Calculated properties

| compound | space group | system | functional | remark | result | lab value |
|---|---|---|---|---|---|---|
| Ga5N3Se3 | Pmm2 | - | BEEF-vdW | - | formation energy from the elements -0.32 eV per atom | - |
| trigonal Zn₃N₂ (zinc nitride) | #164 | - | r²SCAN+D3(BJ)-ATM | - | near-Fermi-level density of states (DOS, window half-width ≈ 0.2 eV) 0.022 states/eV per atom | - |
| cubic MoSi (molybdenum silicide) | #198 | - | DFT (r2SCAN) | - | atomic volume 14.4 A^3/atom | - |
| triclinic C₄H₈N₁₀O₈ | #2 | at p = 4.5 GPa | HSE06+D3(BJ) | doubtful | m_e* 3.59 m₀ | - |
| hexagonal intermetallic SrLa₂Cu₃Ag₃ | #189 | +1.6% uniaxial deformation along [11-20] | PET-MAD-S 1.6 (machine-learned potential) | - | energy relative to the unstrained structure 0.698 meV atom⁻¹; uniaxial stress (tension positive) 0.651 GPa | - |
| monoclinic Mg₈Si₃GeO₁₆ | #6 | - | rigid-ion Morse (force field) | - | atomic volume 10.7 A^3/atom | - |
| ScInS2 | P-3m1 | - | hybrid DFT (HSE06) | doubtful: it includes the strain energy of another functional's geometry | formation energy from the elements -1.41 eV per atom | - |
| orthorhombic Ga₂Te₅ (gallium telluride) | #36 | - | HSE06+D3 | - | longest Ga–X distance (X = first-shell neighbor) 2.688 Å | - |
| Ti4SeTe7 | P3m1 | - | vdW-DF2 | - | formation energy from the elements -0.62 eV per atom | - |
| tetragonal SrPtGa₂Ge (strontium platinum gallium germanide) | #107 | at p = 10 GPa | AM05 | - | near-Fermi-level density of states (DOS, window half-width ≈ 0.2 eV) 0.354 states/eV per atom | - |
| orthorhombic intermetallic Ti₃Nb₃Pt₂ | #25 | - | DFT-PBEsol | - | near-Fermi-level density of states (DOS, window half-width ≈ 0.2 eV) 0.689 states/eV per atom; arithmetic mean of the Voigt and Reuss shear moduli 97.55 GPa; VRH-averaged elastic modulus E 252.0 GPa; ν (Hill average) 0.292; polycrystalline longitudinal elastic wave velocity v_l 5.646 km/s; transverse acoustic velocity v_T in polycrystalline form 3.061 km/s | - |
| face-centered cubic Ar | - | - | rVV10 | - | m_e* 0.54 m₀ | electron mass 0.5 m_e (solid, from Wannier series of Xe impurity, impurity exciton spectra) |